Calculated properties

[PBE] ZrGa2-type TiAl2: formation energy = -0.4 eV per atom
[PBE] Co2Pd (#164), (11-20) surface, film 6.6 angstroms in thickness: magnetic moment = 1.4 μB per atom
[PET-OMat-S (machine-learned potential)] Al6As5P (#8), (010) surface, film 12.1 angstroms in thickness: surface energy = 0.7 J/m²
[LDA] hcp La (P63/mmc), (10-10) surface, 9.5 Å film (remark: doubtful: it includes the strain energy of another functional's geometry): surface energy = 0.9 J/m²
[revPBE] RuNiSi4 (#123), Ir_Ru, on 1 of 4 sublattice sites (remark: doubtful: it includes the strain energy of another functional's geometry): substitution energy = -0.6 eV
[PBEsol] PdPt3Se4S4 (#2): volume = 21 Å³ per atom
[PBE0@PBE] Na2GaAlO4 (#12), neutral V_O (next to 2 Al and 1 Ga), 32-atom simulation cell: calculated widest gap near the Fermi level = 4.335 eV, calculated gap between filled and empty levels = 4.335 eV
[HSE06@PBE] SiCO4 (#20), (110) surface, film 13.3 angstroms in thickness: electron affinity = 4.9 eV
[PBEsol] calcite calcium carbonate: calculated band gap = 5.0 eV
[LDA] Ta2Si (ditantalum silicide) (#140), neutral H_i, 24-atom simulation cell: density of states within about 0.4 eV of the Fermi level = 0.564 states/eV per atom
[MACE-MPA-0 (machine-learned potential)] rutile stannic oxide (#136), P_O, on 1 of 16 sublattice sites: substitution energy = 6.4 eV
[PBE] InGaPAs (#160), (11-20) surface, film 8.3 angstroms in thickness: ionization energy = 5.1 eV
[WC] NbV (#221): density of states within about 0.4 eV of the Fermi level = 1.543 states/eV per atom, energy of mixing from V and Nb in the Im-3m structure = 57.01 meV/atom
[PBE] ceria (CeO2) (Fm-3m), (111) surface, 12.5 Å film: surface energy = 0.7 J/m²; vs experiment: CeO2 (Fm-3m): mean surface energy 1.16 J/m² (surface enthalpy, anhydrous surface, averaged over facets, calorimetry on nanoparticles)
[LDA] CoSi2 (cobalt disilicide), (111)-oriented slab, thickness ~12 Å, Ta replacing the outermost Si atoms: work function = 4.0 eV
[EAM (force field)] Ag2CuAl2 (#71), (001) surface, film 20.4 angstroms in thickness: surface energy = 1.2 J/m²
[LDA] Heusler MnNi2Sb (#225), (110) surface, film 8.4 angstroms in thickness: magnetic moment = 1.1 μB per atom
[rev-vdW-DF2] W3MoS2Se6 (#8), neutral Se_S (site 2 of 2), 24-atom simulation cell: mean outward shift of the defect site's first shell of neighbours = 0.028 Å, largest shift of a host atom = 0.028 Å
[r²SCAN] Ru2GeSi (#123), (110) surface, film 4.2 angstroms in thickness (remark: doubtful: it includes the strain energy of another functional's geometry): surface energy = 1.6 J/m²
[PBE] K2AgAs (#63): lattice constant a = 10.13 Å, lattice constant b = 7.957 Å, lattice constant c = 6.130 Å
[PBE] face-centered cubic gold: bulk modulus = 139 GPa; vs experiment: bulk modulus 167 GPa (fcc, 298 K)
[PBEsol] GaAl2P2As (#156): lattice constant a = 3.911 Å, lattice constant c = 9.578 Å, density = 3.410 g/cm³, mean distance to the nearest neighbour = 2.380 Å, shortest distance between two atoms = 2.367 Å
[PBEsol] MoP (molybdenum phosphide) (#156), Cl_P, on 1 of 18 sublattice sites: density of states within about 0.4 eV of the Fermi level = 0.425 states/eV per atom
[PET-OMat-S (machine-learned potential)] WMoSTe3 (#164), neutral V_W, 36 atoms per supercell, pure elements as reference (remark: doubtful: it includes the strain energy of another functional's geometry): formation energy = 1.9 eV
[r2SCAN+D3(BJ)] gamma-indium monoselenide (#160): lattice constant a = 4.023 Å, lattice constant c = 25.31 Å, density = 5.441 g/cm³, mean distance to the nearest neighbour = 2.645 Å, mean spacing of the layers = 8.438 Å; vs experiment: a = 4 Å (rhombohedral, X-ray diffraction), density 5.59 g/cm³ (rhombohedral)
[HSEsol] CdHgSSe (R3m), (11-20) surface, 8.5 Å film: calculated band gap = 1.8 eV
[PBE] SnCu, (10-10)-oriented slab, with a thickness of about 11 Å: calculated band gap = 0.0 eV
[MACE-MPA-0 (machine-learned potential)] Cu3In2AlO6 (#12), neutral Al_Cu (4-fold site), 36 atoms per supercell, pure elements as reference: formation energy = -1.5 eV
[PBE] fcc nickel, (001) surface, film 21.1 angstroms in thickness: magnetic moment = 0.6 μB per atom
[EAM (force field)] AgCuAl2 (Imm2), (100) surface, 8.7 Å film: surface energy = 1.3 J/m²
[PBEsol+D3(BJ)] rock-salt magnesia, neutral O_i, Mg-rich limit, 54-atom supercell (remark: doubtful: it includes the strain energy of another functional's geometry): formation energy = 8.5 eV
[PBE+D3(BJ)] Mo2Se3Te (P3m1), neutral Te-on-Se antisite (site 3 of 3), 24-atom cell: mean outward shift of the defect site's first shell of neighbours = 0.046 Å, largest shift of a host atom = 0.048 Å